Crystal	Symmetry	System	Method	Remark	Result
sp²-bonded a-BN	-	one Kr atom, one cell's bottleneck, 6 B/6 N ring, center 1.77 Å from nearest undisplaced glass atom, min. contact Kr–B 2.45 Å	r2SCAN+rVV10	not checked against measurements; the glass is a bond-switching model	barrier to permeation (highest point of the easiest path through the glass, relative to the free gas) 5.94 eV; barrier to diffusion (highest point of the easiest path through the glass, relative to the lowest site) 6.37 eV; zero-point correction to the barrier to permeation 0.03 eV
a-InGaZnO4 obtained at a quenching rate of 3 K ps⁻¹	-	O atom (neighbours Ga at 1.80 Å (which has 4 O), Zn at 1.92 Å (4 O), In at 2.09 Å (6 O)), defect-free quenched configuration #2	HSE06 ΔSCF on r2SCAN geometries	not checked against measurements; a learned potential made the glass	core-level O 1s binding-energy shift (relative to its element's mean in the defect-free film) -0.14 eV
diamond cubic silicon	-	Sn–H defect pair (Sn_Si–H_i), charge +1, Cs symmetry, local vibrational mode: the highest of 2, mainly a stretch of Si-H	RPBE at r2SCAN's lattice	rough, as the stretch pulls hard on its neighbours	harmonic wavenumber (64-site cell, one k-point) 2003 cm-1
hydroxylated rutile SnO2(110), with 4.7 terminal OH and 4.7 bridging OH per nm², after adsorbing 6.2 HCl per nm²	-	removal of one surface atom as SnCl4(g), lateral cell area of 1.29 nm²	RPBE//r2SCAN+rVV10	not checked against measurements; an upper bound; sensitive to the slab's thickness	removal energy (at the easiest site found, with any ligands taken from the surface) 1.70 eV
WSi2 (tungsten disilicide)	I4/mmm	Ti substituting for W	RPBE	not checked against measurements	formation energy relative to that of Ti's most stable site (extreme W-rich limit, where a native defect costs no energy) 2.24 eV; formation energy relative to that of Ti's most stable site (extreme Si-rich limit, where a native defect costs no energy) 0.00 eV; formation energy relative to that of Ti's most stable site (chemical potentials midway between their two extremes) 0.00 eV
Ga2O3 (gallium(III) oxide)	C2/m	monoclinic β-gallia structure with a > c > b and β = 104°, sheared along [001] on (100), all other stresses zero	RPBE	not checked against measurements; the crystal gives way abruptly	engineering shear strain at the peak stress 18.8 %
Ge(100)-(2×1):H with one H per dimer atom	-	reaction Ge-H* + SiH3Me → Ge-SiH2Me* + H2 (SiH3Me = methylsilane), lateral cell area: 1.28 nm²	ωB97M-V//r2SCAN+rVV10	not checked against measurements; other bonds change too	reaction energy (from the separated reactants to the adsorbed products) -0.37 eV; reaction energy (from the separated reactants to the separated products) -0.29 eV; desorption energy of the gaseous product 0.07 eV
the gas-phase oxidative addition Ir(Me-amd)(CO)2 + HCl → IrH(Me-amd)Cl(CO)2	-	Me-amd: N,N'-dimethylacetamidinate	transition-state theory with Eckart tunneling on ωB97M-V//ωB97X-D3(BJ)	this method missed its lab check on rates; may be far slower at low pressure	log10 of the reaction probability per collision (100 °C, high-pressure limit) -11.9; log10 of the reaction probability per collision (200 °C, high-pressure limit) -10.3; log10 of the reaction probability per collision (300 °C, high-pressure limit) -9.3; log10 of the reaction probability per collision (400 °C, high-pressure limit) -8.5
rearranged form of amorphous Al2O3 with F, after replacing 0.9 O per nm² by 2 F each	-	reaction O(surface) + F2(g) → 2 F(surface) + 1/2 O2(g), 1.11 nm² cell	r2SCAN+rVV10	not checked against measurements; one patch of a glass that a learned potential made	mean reaction energy (from zero up to this coverage) -4.71 eV
hydroxylated w-ZnO(0001) with a bridging OH coverage of 5.6 nm⁻²	-	S atom (in C2H5S; bonded to C, and to Zn of the surface; accepting an H bond from O) of reacted EtSH (split into C2H5S (on Zn) and H (on O)), coverage = 0.92/nm2	r2SCAN+rVV10	the slab has an unscreened polarization field; other products may be lower	bond length S-C 1.83 Å; bond length S-Zn (to the surface) 2.30 Å; hydrogen-bond length from H to its acceptor (accepted from O) 2.18 Å; height above the adsorbate-free surface's top heavy atom 1.0 Å
the reaction WBr5* + BH2* → WBr4* + BH2Br* on W(110)	-	-	rev-vdW-DF2	this method puts whole depositions too far uphill	reaction energy (each species adsorbed separately) -0.19 eV
TaC (tantalum monocarbide)	Fm-3m	randomly located tantalum vacancy defects (V_Ta), Ta-site fraction 6%, overall site fraction 2.9/100	PBEsol	-	density of states at the Fermi level 0.27 states/(eV atom)